With MS-PBEl, we obtain for the (11-20) surface of BaAgZn2 (space group R-3m) (4.5 Å film) a work function φ of 2.74 eV.
Calculations on an Al-on-Ga substitution (Al(Ga)) (12-fold site) in CaPtGa₅ (space group P4/mmm) (1/20 substitution) with HSE06 yield a N(E) within ~0.4 eV of EF of 0.251 states/eV per atom.
Calculations on CaGa₂SiN₄ (space group I4̄2m) with r2SCAN yield a calculated electronic band gap of 2.26 eV.
Calculations on the (100) surface of BaCaPt (space group P4/nmm) (9.4 Å film) with r2SCAN yield a work function φ of 2.51 eV.
With PBEsol, we obtain for the (112̄0) surface plane of LuTlS₂ (space group R3̄m) (t_film = 5.8 Å) an IP of 4.30 eV.
With r2SCAN, we obtain for In₄PAsSb₂ (space group Amm2) a volume of 31.0 A^3/atom.
With r2SCAN, we obtain for the (112̄0) surface plane of Ni₂AgCuAl₆ (space group P3m1) (t_film = 8.2 Å) an E_surf of 1.36 J m-2.
Calculations on Ta₂MoS₅Se (space group Cm) with r2SCAN+D3(BJ) yield a N(E) within ~0.2 eV of EF of 0.581 states/eV per atom.
Calculations on a neutral Sn self-interstitial (Snᵢ) in MgRu₂Sn₂ (space group P4/mbm) (30-atom supercell, elemental reference states) with PET-OMAD-S (machine-learned potential) yield a ΔEf of 3.27 eV.
With PBEsol, we obtain for the (100) surface plane of TiTaCu (space group P4/nmm) (t_film = 9.5 Å) a N(E) within ~0.2 eV of EF of 1.011 states/eV per atom.
Calculations on a Fe-on-Al substitution (Fe(Al)) (next to 2 As and 2 P) in In₆Al₂P₅As₃ (space group P1) (1/4 substitution) with rMS-RPBEl yield a total spin magnetic moment of the cell of 4.997 μB and a maximum atom-resolved spin moment of 3.553 μB.
With BLYP, we obtain for a (110) film of LaCu2SnSb (about 9 Å thick ({100} on the underlying tetragonal axes), with Au for the outermost Cu) a N(E) within ~0.2 eV of EF of 0.427 states/eV per atom.
With PBEsol, we obtain for the (100) surface plane of Tc₂P₃ (space group C2/m) (t_film = 20.4 Å) an E_surf of 1.40 J m-2.
With vdW-DF2, we obtain for Y₂PtCu₄Ga₃ (space group P4̄m2) a N(E) within ~0.4 eV of EF of 0.530 states/eV per atom.
Calculations on a La-on-Ti substitution (La(Ti)) in C11b Ti₂Pd (with 25% lanthanum) with r2SCAN yield an a of 3.154 angstrom, a lattice parameter c of 11.51 angstrom, a mean dopant–neighbour distance over the 14 closest atoms of 3.194 angstrom and a relative change in mean atomic volume of 19.77 %.
Calculations on a neutral Ge vacancy defect (Vac(Ge)) in LaFeRuGe₂ (space group I4̄m2) (25-atom supercell, elemental reference states) with PET-OMat-S (machine-learned potential) yield a ΔEf of 2.74 eV.